Calculated properties

Within rev-vdW-DF2//r2SCAN+rVV10, the reaction 1/2 S2(g) → S(surface) on S-adsorbed Al(111) (θ = 14.5 S/nm², initially adsorbate-free surface) (periodic surface cell, 0.83 nm² in area) (remark: r2SCAN+rVV10 missed its lab check; a rebuilt layer, which a real surface needn't reach) is found to have a mean reaction energy between zero coverage and this coverage of -2.59 eV and a mean energy change of the reaction on going from 10.9 nm⁻² to this coverage of -2.71 eV. CSTi₂ (P6₃/mmc) (relaxed using the r2SCAN functional) was studied in DFT-HSE06, where its vF (Fermi-surface average) equals 5.46 ×10⁵ m/s. Within LAK + Landauer transport, the asymmetric 52.2° grain boundary (5 -11 3)/(-5 -9 7) (Σ31) in CsCl-type NiAl (remark: the same calculation in r2SCAN missed its lab check on pure metals' clean boundaries; may depend on the cell's size; a form of nearly equal energy has another resistance) is found to have an area-normalized resistance of 0.731 fΩ m², an average electron reflection coefficient, incident from the (5 1̄1 3) grain of 42.2 %, an average electron reflection coefficient, incident from the (5̄ 9̄ 7) grain of 44.4 % and an areal Landauer conductance of 0.5920 ×10¹⁵ S/m². Within r2SCAN+rVV10, the reaction Ge2H6(g) → GeH3* + GeH3* (dissociative adsorption; the two halves go to facing atoms of two dimer rows) at whichever two nearby dimer atoms give the lowest path (bare Ge and bare Ge) on clean Ge(001)-2×1 at an in-plane strain of −3.0% (slab model with a 2.41 nm² lateral cell) (remark: this method missed its lab check on barriers) is found to have an activation barrier relative to the adsorbed state of 0.62 eV, a transition-state energy relative to the separated reactants of 0.01 eV, a ΔE‡_rev of 1.49 eV and an overall activation energy, largest rise from any state to a later one of 0.62 eV. The band of the Si-O stretch of O bonded to Hf and Si (mixed with the Hf-O stretch of O bonded to Hf and Si; one mode per cell) at the reacting site after the step O-H* + Hf(NEtMe)4 → O-Hf(NEtMe)3* + HNEtMe on Si(100)-(2×1) with coadsorbed OH and H (one pair per dimer, all OH along one edge of the dimer row) (computational cell 1.2 nm² in area) was studied in rev-vdW-DF2 (remark: not checked against measurements; the product may have lower forms), where its IR intensity per cell with the field normal to the surface equals 180 km/mol. Within HSE06 on r2SCAN geometries, a Ga atom (bonded to 4 O; 3.74 Å from the defect) at an O vacancy holding two H (charge +2; as one H on metal and a hydroxyl; the missing O was bonded to 1 In, 1 Ga and 1 Zn; nearest metals Ga at 1.8 Å, In at 2.1 Å, Zn at 2.6 Å, Ga at 3.1 Å and Zn at 3.8 Å) in InGaZnO₄ (amorphous, low density, 4.75 g/cm³) (remark: such values missed their lab check; a learned potential made the glass) is found to have a ⁷¹Ga QCC (C_Q) of -23.5 MHz. Within transition-state theory on r2SCAN+rVV10, isolated Ir_ad on Cu(111) (biaxial tension, ε = 1.5%) (remark: not checked against measurements; functionals disagree on its spin; only a scale, as the barrier is under 3 kT) is found to have an adatom hop rate per path along the easy diffusion direction at 25 °C of 7.1e+11 s⁻¹, an adatom hop rate per path along the easy diffusion direction at 100 °C of 8.3e+11 s⁻¹, an adatom hop rate per path along the easy diffusion direction at 250 °C of 9.9e+11 s⁻¹ and an adatom hop rate per path along the easy diffusion direction at 400 °C of 1.1e+12 s⁻¹. Within PBEsol ΔSCF on r2SCAN+rVV10 geometries, a C atom (in C9H24HfN3; bonded to 3 H and N; one of 3 alike) of the adsorbed product of the step O-H* + Hf(NEtMe)4 → O-Hf(NEtMe)3* + HNEtMe on OH-terminated m-HfO₂(001) (7.6 bridging OH nm⁻²) (adsorbed at an areal density of 0.95/nm²) (remark: its lab check passed, but had no case like this; the product may have lower forms) is found to have a BE(C 1s) relative to E_vac of the surface prior to adsorption (single-line experimental calibration) of 290.03 eV.